Calculated properties

formula & case & theory & remark & result \\
\hline
amorphous InGaZnO_x (In/Ga/Zn molar ratio 2/1/3) & O atom (neighbours Ga at 1.84 Å (which has 4 O), In at 2.13 Å (5 O), In at 2.15 Å (5 O); 2.36 Å from the defect) at an O vacancy (charge 0; the missing O was bonded to 1 In, 1 Ga and 2 Zn; nearest metals Zn at 1.6 Å, Zn at 1.6 Å, In at 2.0 Å, Ga at 2.3 Å and Zn at 3.3 Å), broadening of 1 eV, energy axis shifted so the ZnO peak matches experiment & r²SCAN with a full core hole & not checked against measurements; a learned potential made the glass & maximum cross-section σ_max of the 1st of 2 O K-edge absorption peaks 0.75 Mb; O K-edge XANES peak height (absolute cross section, 2nd of 2 peaks) 0.97 Mb \\
amorphous indium gallium oxide with an atomic In:Ga ratio of 1:1 & O atom (neighbours Ga at 1.87 Å (which has 4 O), In at 2.22 Å (6 O), In at 2.23 Å (5 O), In at 2.45 Å (6 O)), defect-free quenched configuration #5, spectral broadening 1 eV, measured ZnO peak used as the energy calibration standard & LAK with a full core hole on r²SCAN geometries & not checked against measurements; a learned potential made the glass & maximum cross-section σ_max of the 1st of 4 O K-edge absorption peaks 0.93 Mb; O K-edge XANES peak height (absolute cross section, 2nd of 4 peaks) 0.85 Mb; oxygen K-edge X-ray absorption cross section at peak 3 of 4 0.77 Mb; σ_peak (O K-edge, peak 4 of 4) 0.39 Mb \\
amorphous indium gallium oxide with an atomic In:Ga ratio of 1:5 & O atom (neighbours Ga at 1.83 Å (which has 4 O), Ga at 1.89 Å (4 O), Ga at 2.14 Å (5 O); 1.45 Å from the defect) at an O vacancy (charge +2; the missing O was bonded to 1 In and 2 Ga; nearest metals Ga at 1.7 Å, Ga at 2.3 Å, In at 2.5 Å, Ga at 3.0 Å and Ga at 3.2 Å), broadening of 1 eV, energy axis shifted so the ZnO peak matches experiment & r²SCAN with a full core hole & not checked against measurements; a learned potential made the glass & maximum cross-section σ_max of the 1st of 3 O K-edge absorption peaks 1.39 Mb; O K-edge XANES peak height (absolute cross section, 2nd of 3 peaks) 0.60 Mb; oxygen K-edge X-ray absorption cross section at peak 3 of 3 0.55 Mb \\
amorphous InGaZnO_x (In/Ga/Zn molar ratio 2/3/1) & O atom (neighbours Ga at 1.84 Å (which has 5 O), Ga at 1.87 Å (4 O)), defect-free quenched configuration #5, spectral broadening 1 eV, measured ZnO peak used as the energy calibration standard & r²SCAN with half a core hole & not checked against measurements; a learned potential made the glass & maximum cross-section σ_max of the 1st of 3 O K-edge absorption peaks 1.50 Mb; O K-edge XANES peak height (absolute cross section, 2nd of 3 peaks) 0.52 Mb; oxygen K-edge X-ray absorption cross section at peak 3 of 3 0.45 Mb \\
amorphous InGaZnO_x (In/Ga/Zn molar ratio 2/1/2) & O atom (neighbours Zn at 1.91 Å (which has 4 O), Zn at 1.91 Å (4 O), In at 2.07 Å (6 O)), defect-free quenched configuration #7, spectral broadening 1 eV, measured ZnO peak used as the energy calibration standard & LAK with a full core hole on r²SCAN geometries & not checked against measurements; a learned potential made the glass & maximum cross-section σ_max of the 1st of 2 O K-edge absorption peaks 0.98 Mb; O K-edge XANES peak height (absolute cross section, 2nd of 2 peaks) 0.35 Mb \\
amorphous indium zinc oxide with an atomic In:Zn ratio of 1:5 & O atom (neighbours Zn at 2.00 Å (which has 4 O), Zn at 2.00 Å (3 O), Zn at 2.14 Å (4 O), In at 2.22 Å (6 O); 3.25 Å from the defect) at an O vacancy (charge 0; the missing O was bonded to 4 Zn; nearest metals Zn at 1.6 Å, Zn at 1.8 Å, Zn at 1.8 Å, Zn at 2.2 Å and Zn at 2.7 Å), broadening of 1 eV, energy axis shifted so the ZnO peak matches experiment & r²SCAN with a full core hole & not checked against measurements; a learned potential made the glass; it may ionize in a larger cell & maximum cross-section σ_max of the 1st of 3 O K-edge absorption peaks 0.89 Mb; O K-edge XANES peak height (absolute cross section, 2nd of 3 peaks) 0.85 Mb; oxygen K-edge X-ray absorption cross section at peak 3 of 3 0.55 Mb \\
amorphous InGaZnO_x (In/Ga/Zn molar ratio 1/1/2) & O atom (neighbours Ga at 1.96 Å (which has 5 O), Zn at 2.00 Å (4 O), In at 2.06 Å (4 O)), defect-free quenched configuration #8, spectral broadening 1 eV, measured ZnO peak used as the energy calibration standard & r²SCAN with a full core hole & not checked against measurements; a learned potential made the glass & maximum cross-section σ_max of the 1st of 3 O K-edge absorption peaks 0.83 Mb; O K-edge XANES peak height (absolute cross section, 2nd of 3 peaks) 0.91 Mb; oxygen K-edge X-ray absorption cross section at peak 3 of 3 0.44 Mb \\
amorphous In-Zn oxide (In:Zn = 1:2) & O atom (neighbours In at 2.04 Å (which has 5 O), Zn at 2.06 Å (5 O), Zn at 2.12 Å (4 O), In at 2.13 Å (5 O)), defect-free, quenched sample 2, 1 eV broadening, energy scale calibrated to ZnO's measured peak & r²SCAN with half a core hole & not checked against measurements; a learned potential made the glass & maximum cross-section σ_max of the 1st of 3 O K-edge absorption peaks 0.86 Mb; O K-edge XANES peak height (absolute cross section, 2nd of 3 peaks) 1.04 Mb; oxygen K-edge X-ray absorption cross section at peak 3 of 3 0.54 Mb \\
amorphous InGaZnO_x (In/Ga/Zn molar ratio 5/1/6) & O atom (of a hydroxyl; neighbours In at 2.24 Å (which has 6 O), In at 2.25 Å (5 O), Zn at 2.27 Å (5 O); H at 0.970 Å; 0.97 Å from the defect) at interstitial H (charge +1; as a hydroxyl; nearest metals In at 2.6 Å, In at 2.6 Å, Zn at 2.7 Å, Zn at 2.7 Å and In at 3.0 Å), broadening of 1 eV, energy axis shifted so the ZnO peak matches experiment & r²SCAN with half a core hole & not checked against measurements; a learned potential made the glass & maximum cross-section σ_max of the 1st of 3 O K-edge absorption peaks 0.93 Mb; O K-edge XANES peak height (absolute cross section, 2nd of 3 peaks) 1.44 Mb; oxygen K-edge X-ray absorption cross section at peak 3 of 3 0.71 Mb \\
amorphous In-Ga oxide (In:Ga = 2:1) & O atom (neighbours Ga at 1.90 Å (which has 5 O), In at 2.03 Å (4 O), In at 2.04 Å (5 O)), defect-free, quenched sample 1, 1 eV broadening, energy scale calibrated to ZnO's measured peak & r²SCAN with half a core hole & not checked against measurements; a learned potential made the glass & maximum cross-section σ_max of the 1st of 4 O K-edge absorption peaks 0.99 Mb; O K-edge XANES peak height (absolute cross section, 2nd of 4 peaks) 0.98 Mb; oxygen K-edge X-ray absorption cross section at peak 3 of 4 0.58 Mb; σ_peak (O K-edge, peak 4 of 4) 0.58 Mb \\
amorphous InGaZnO_x (In/Ga/Zn molar ratio 1/4/1) & O atom (neighbours Ga at 1.84 Å (which has 4 O), Ga at 1.87 Å (4 O), Ga at 2.04 Å (6 O)), defect-free quenched configuration #3, spectral broadening 1 eV, measured ZnO peak used as the energy calibration standard & r²SCAN with a full core hole & not checked against measurements; a learned potential made the glass & maximum cross-section σ_max of the 1st of 2 O K-edge absorption peaks 1.38 Mb; O K-edge XANES peak height (absolute cross section, 2nd of 2 peaks) 0.80 Mb \\
amorphous InGaZnO4 of low density (4.75 g/cm³) & O atom (neighbours Ga at 1.84 Å (which has 5 O), Ga at 1.87 Å (5 O), In at 2.09 Å (4 O)), defect-free, quenched sample 7, 1 eV broadening, energy scale calibrated to ZnO's measured peak & LAK with a full core hole on r²SCAN geometries & not checked against measurements; a learned potential made the glass & maximum cross-section σ_max of the 1st of 3 O K-edge absorption peaks 1.11 Mb; O K-edge XANES peak height (absolute cross section, 2nd of 3 peaks) 0.72 Mb; oxygen K-edge X-ray absorption cross section at peak 3 of 3 0.55 Mb \\
amorphous gallium zinc oxide with an atomic Ga:Zn ratio of 1:5 & O atom (neighbours Ga at 1.85 Å (which has 4 O), Zn at 1.91 Å (4 O), Zn at 1.98 Å (3 O); 2.44 Å from the defect) at an O vacancy (charge 0; the missing O was bonded to 1 Ga and 3 Zn; nearest metals Zn at 1.3 Å, Zn at 1.6 Å, Zn at 1.8 Å, Ga at 2.3 Å and Zn at 3.3 Å), broadening of 1 eV, energy axis shifted so the ZnO peak matches experiment & r²SCAN with a full core hole & not checked against measurements; a learned potential made the glass & maximum cross-section σ_max of the 1st of 2 O K-edge absorption peaks 1.17 Mb; O K-edge XANES peak height (absolute cross section, 2nd of 2 peaks) 0.45 Mb \\
amorphous InGaZnO_x (In/Ga/Zn molar ratio 1/2/1) & O atom (neighbours Ga at 1.84 Å (which has 4 O), Zn at 1.93 Å (4 O), Zn at 1.96 Å (4 O)), defect-free quenched configuration #8, spectral broadening 1 eV, measured ZnO peak used as the energy calibration standard & LAK with a full core hole on r²SCAN geometries & not checked against measurements; a learned potential made the glass & maximum cross-section σ_max of the 1st of 3 O K-edge absorption peaks 1.12 Mb; O K-edge XANES peak height (absolute cross section, 2nd of 3 peaks) 0.88 Mb; oxygen K-edge X-ray absorption cross section at peak 3 of 3 0.44 Mb \\
amorphous indium zinc oxide with an atomic In:Zn ratio of 2:1 & O atom (neighbours In at 2.13 Å (which has 5 O), In at 2.16 Å (6 O), In at 2.18 Å (6 O)), defect-free quenched configuration #3, spectral broadening 1 eV, measured ZnO peak used as the energy calibration standard & r²SCAN with a full core hole & not checked against measurements; a learned potential made the glass & maximum cross-section σ_max of the 1st of 4 O K-edge absorption peaks 1.04 Mb; O K-edge XANES peak height (absolute cross section, 2nd of 4 peaks) 0.83 Mb; oxygen K-edge X-ray absorption cross section at peak 3 of 4 0.76 Mb; σ_peak (O K-edge, peak 4 of 4) 0.32 Mb \\
amorphous InGaZnO_x (In/Ga/Zn molar ratio 10/1/1) & O atom (neighbours Ga at 1.85 Å (which has 4 O), In at 2.15 Å (6 O), In at 2.17 Å (5 O), In at 2.31 Å (6 O)), defect-free quenched configuration #5, spectral broadening 1 eV, measured ZnO peak used as the energy calibration standard & r²SCAN with half a core hole & not checked against measurements; a learned potential made the glass & maximum cross-section σ_max of the 1st of 3 O K-edge absorption peaks 1.36 Mb; O K-edge XANES peak height (absolute cross section, 2nd of 3 peaks) 0.79 Mb; oxygen K-edge X-ray absorption cross section at peak 3 of 3 0.92 Mb \\